When the barium silver scandium telluride BaAgScTe3 (Cmcm) is calculated with r2SCAN+rVV10, the electron effective mass m_e* along the a direction is 0.36 m_0, the m_e*[010] is 1.4 m_0 and the m_e* along c is 1.5 m_0.

We ran DFT (r2SCAN) on NiC2N4H2 (Pnnm) and found that its m_e* along c is 2.0 m_0, its electron effective mass m_e* along the a direction is 3.5 m_0 and its m_e*[010] is 8.0 m_0.

When the potassium niobium bromide K2NbBr6 (I4/mmm) is calculated with r2SCAN+rVV10, the in-plane electron effective mass m*_ab is 1.7 m_0 and the m_e* along c is 0.96 m_0.

When TiTl2I2Br4 (I4/mmm) is calculated with r2SCAN+rVV10, the in-plane electron effective mass m*_ab is 3.1 m_0 and the m_e* along c is 1.2 m_0.

When Hg3OCl2 (P-1) is calculated with r2SCAN+rVV10, the m_e* (11° from [100]) is 0.67 m_0, the electron effective mass m_e* at 20° to [1−10] is 2.1 m_0 and the electron effective mass at 5° from c* is 9.1 m_0.

We ran r2SCAN+U on alpha-Fe2O5P and found that its m_e*[010] is 17 m_0.

When the strontium gadolinium rhodium oxide Sr3GdRhO6 (R-3c) is calculated with DFT (r2SCAN), the in-plane electron effective mass m*_ab is 6.0 m_0 and the m_e* along c is 3.6 m_0.

We ran r2SCAN+U on the francium uranium bromide FrUBr6 (R-3m) and found that its in-plane electron effective mass m*_ab is 3.5 m_0 and its m_e* along c is 37 m_0.

When the lead titanium oxide PbTiO3 (P21/c) is calculated with DFT (r2SCAN), the electron m* at 7° relative to the c axis is 0.66 m_0, the m_e*[010] is 1.3 m_0 and the effective electron mass at 7° to the a* axis is 1.4 m_0.

When the cesium strontium uranium chloride CsSrUCl6 (P-31c) is calculated with r2SCAN+U, the in-plane electron effective mass m*_ab is 14 m_0.

We ran DFT (r2SCAN) on Hg3GeS2F6 (C2/m) and found that its m_e*[010] is 0.53 m_0, its effective electron mass at 9° to the a* axis is 0.58 m_0 and its electron m* at 9° relative to the c axis is 0.80 m_0.

When the potassium lead molybdenum fluoride KPb2MoF8 (P2/m) is calculated with r2SCAN+U, the m_e* (16° from [100]) is 0.65 m_0, the electron effective mass at 16° from c* is 0.95 m_0 and the m_e*[010] is 1.8 m_0.

We ran DFT (r2SCAN) on AlSr3SbO7 (I4mm) and found that its in-plane electron effective mass m*_ab is 0.47 m_0 and its m_e* along c is 1.2 m_0.

We ran r2SCAN+rVV10 on the rubidium neodymium actinium sulfide Rb3Nd2AcS6 (C2/m) and found that its m_e*[010] is 0.53 m_0, its effective electron mass at 6° to the a* axis is 0.56 m_0 and its electron m* at 6° relative to the c axis is 0.70 m_0.

When MgRaPH (P3m1) is calculated with DFT (r2SCAN), the in-plane electron effective mass m*_ab is 0.37 m_0 and the m_e* along c is 0.63 m_0.

We ran r2SCAN+rVV10 on Ba3SbAs (P21/c) and found that its electron effective mass m_e* at 10° to [101] is 0.80 m_0, its electron effective mass m_e* at 12° to [10−1] is 1.0 m_0 and its m_e*[010] is 2.1 m_0.